We ran PBEsol on tetragonal Ru2Ni in I4/mmm, no. 139 and found that its volume is 12.5 Å³ per atom.
When tetragonal In4NPAs2 in P-42m, no. 111 is calculated with mBEEF, the density of states within about 0.2 eV of the Fermi level is 0.052 states/eV per atom.